| Compound | Space group | Method | Remark | Result |
|---|---|---|---|---|
| orthorhombic La₃Ni₃Cu | No. 63 | r²SCAN | - | reflectance (λ = 450 nm) 58 %; reflectance (λ = 550 nm) 57 %; reflectance (λ = 633 nm) 57 %; reflectance (λ = 650 nm) 57 % |
| CsLiCeBr5 | C2/c | HSE | - | theoretical minimum direct band gap 4.81 eV |
| rhombohedral Nb₃MnFe₈ | No. 160 | r²SCAN | metallic, and in good metals electrons carry most of the heat | bulk/shear modulus ratio 1.75; longitudinal speed of sound 6.11 km s⁻¹; transverse elastic wave velocity v_t 3.48 km s⁻¹; Debye sound velocity v_D 3.87 km s⁻¹; Debye characteristic temperature 485 K; minimum lattice thermal conductivity 1.3 W m-1 K-1 |
| cubic La₂CoGa₆ | No. 225 | r²SCAN | - | d ln μ/d ln V of the magnetic moment μ 21.7; bulk modulus −V(∂P/∂V) 78.3 GPa |
| orthorhombic TaCrCo | No. 38 | r²SCAN | - | d ln μ/d ln V of the magnetic moment μ 4.59; bulk modulus −V(∂P/∂V) 206 GPa |
| hexagonal LiClO₄·3H₂O | No. 186 | r²SCAN+rVV10 | - | m*_DOS (electrons) 0.58 m₀; N_c at 300 K 1.1e+19 cm⁻³; energy separation between the two lowest conduction bands 1.48 eV; effective mass of holes 15 m₀; density of states effective mass of holes 17 m₀; effective density of states at the valence band edge at 300 K 1.7e+21 cm⁻³ |
| TiOBr | Pmmn | r²SCAN+U+rVV10 | - | average Ti Bader charge 1.97 e; average O Bader charge -1.35 e; average Br Bader charge -0.62 e |
| monoclinic Cs₃AlTe₃ | No. 14 | r²SCAN+rVV10 | - | Al-site V_zz 1.34 ×10²¹ V/m²; Al-site field-gradient asymmetry parameter 0.50; magnitude of the Al quadrupole coupling constant 4.77 MHz; highest Al NQR frequency 1.37 MHz |
| tetragonal MgAg₆Al₂ | No. 136 | r²SCAN | - | N_4d(E_F) of Ag in states/(eV·Ag atom) 0.047; N_3p(E_F) of Al in states/(eV·Al atom) 0.51 |
| tetragonal CuMnIn₂Se₄ | No. 121 | r²SCAN+rVV10 | - | average Cu Bader charge 0.43 e; average Mn Bader charge 1.06 e; average In Bader charge 0.98 e; average Se Bader charge -0.86 e |
| NiCr3(SO4)6 | R3 | r²SCAN+U | - | nearest-neighbour S–O distance 1.45 Å; nearest-neighbour Cr–O distance 1.93 Å; nearest-neighbour Ni–O distance 2.03 Å |
| orthorhombic Sr₂Au₅Ge₃ | No. 72 | r²SCAN | - | nearest-neighbour Au–Ge distance 2.51 Å; nearest-neighbour Sr–Au distance 3.34 Å |
| monoclinic C₃H₄FeO₅ | No. 7 | r²SCAN+U+rVV10 | - | highest spin moment in any atom-centred sphere 3.49 μ_B; average spin splitting within 1 eV below the valence band maximum 0.001 eV; mean spin splitting ⟨ΔE_s⟩ of the empty bands (lowest 1 eV) 0.002 eV; total energy of the lowest non-AM ordering minus that of the lowest AM ordering 0.0 meV per magnetic atom |
| monoclinic Tl₃LaSm₂S₆ | No. 12 | r²SCAN+rVV10 | - | n(Tl 6s) per atom summed over filled states 1.9; occupied Tl 6s band center relative to the valence band maximum -4.41 eV; n(Tl 6p) per atom summed over filled states 0.9; n(La 5d) per atom summed over filled states 1.7; n(La 4f) per atom summed over filled states 0.2; occupied La 4f band center relative to the valence band maximum -1.78 eV |
| orthorhombic Zr₅Nb | No. 65 | r²SCAN | - | Im ε_inter at ħω = 3 eV 17; Im ε_inter at ħω = 5 eV 9.3 |
| tetragonal Pd₉PtAl₂ | No. 123 | r²SCAN | - | ε′(633 nm) -12; optical dielectric constant (imaginary part, 633 nm) 19 |
| CaPb3Br8 | R-3m | HSE | - | theoretical minimum direct band gap 3.46 eV; theoretical E_g (with SOC) 2.89 eV; theoretical E_g^dir (with SOC) 2.89 eV |
| LuAg4 | I4/m | r²SCAN | - | mean Bader atomic volume of lutetium 14.4 Å3; mean Bader atomic volume of silver 19.7 Å3 |
| LiSr2InGe2 | Pnma | r²SCAN | - | Fermi-level density of states 0.009 per eV per atom |
| trigonal Sr₃Al₂SnO₉ | No. 164 | r²SCAN | - | formation energy per atom -2.71 eV/atom |
| hexagonal SnNbSe₂ | No. 187 | r²SCAN | - | mean imaginary part of the interband dielectric function from 800 to 2500 nm 12 |
| WTeSe | C2/m | r²SCAN+rVV10 | - | n(Se 4p) per atom summed over filled states 4.2; occupied Se 4p band centre relative to E_F -4.19 eV |
| tetragonal InGaNpCl₆ | No. 102 | r²SCAN+U | - | mean Bader atomic volume of indium 31.4 Å3; mean Bader atomic volume of gallium 25.2 Å3; mean Bader atomic volume of neptunium 18.6 Å3; mean Bader atomic volume of chlorine 35.3 Å3 |
| tetragonal Sr₅GaSi₂ | No. 140 | r²SCAN | - | mean Bader atomic volume of strontium 24.4 Å3; mean Bader atomic volume of gallium 64.6 Å3; mean Bader atomic volume of silicon 41.1 Å3 |
| rhombohedral Ba₂CuO₂Br | No. 166 | r²SCAN+rVV10 | - | magnitude of the Cu quadrupole coupling constant 55.7 MHz; highest Cu NQR frequency 27.9 MHz; O-site V_zz 5.86 ×10²¹ V/m²; O-site field-gradient asymmetry parameter 0.00; magnitude of the O quadrupole coupling constant 3.62 MHz; highest O NQR frequency 1.09 MHz |
| rhombohedral NaIn₂VF₆ | No. 166 | r²SCAN+U shifted to the HSE06 gap | - | RI at 589 nm (polarization ⊥ c) 1.82; index of refraction along c at a wavelength of 589 nm 1.81 |
| orthorhombic K₂BeF₄ | No. 62 | r²SCAN | - | formation energy per atom -3.32 eV/atom |
| Ni3PtCu3 | P63/m | r²SCAN | - | minimum Cu–Cu interatomic distance 2.48 Å; minimum Ni–Ni interatomic distance 2.48 Å; nearest-neighbour Ni–Pt distance 2.55 Å |
| triclinic C₁₂H₁₀Cl₂NNaO₅ | No. 2 | r²SCAN+rVV10 | - | second-order elastic constant C44 8.1 GPa; second-order elastic constant C55 10.0 GPa; second-order elastic constant C66 16.4 GPa; second-order elastic constant C14 -4.2 GPa; second-order elastic constant C15 5.9 GPa; second-order elastic constant C16 -11.9 GPa |
| monoclinic CsK₂InCl₄ | No. 10 | r²SCAN+rVV10 shifted to the HSE06 gap | - | direct optical absorption onset E_onset at 1 μm⁻¹ 4.41 eV; theoretical energy difference ΔE (absorption onset minus band gap) 0.15 eV; direct optical absorption onset E_onset at 10 μm⁻¹ 4.59 eV; direct absorption coefficient at 589 nm 0.00 per μm; theoretical maximum power conversion efficiency of a 0.5 μm thick solar cell from direct absorption 0.0 % |
| orthorhombic CaYRhGa | No. 38 | r²SCAN | - | Im ε_inter at ħω = 0.5 eV 47; Im ε_inter at ħω = 0.75 eV 51; Im ε_inter at ħω = 1 eV 46; Im ε_inter at ħω = 1.25 eV 32; Im ε_inter at ħω = 1.5 eV 24; Im ε_inter at ħω = 2 eV 17 |
| tetragonal Cs₂Li₂TiS₄ | No. 132 | r²SCAN+rVV10 | - | V/N 26.6 A^3/atom |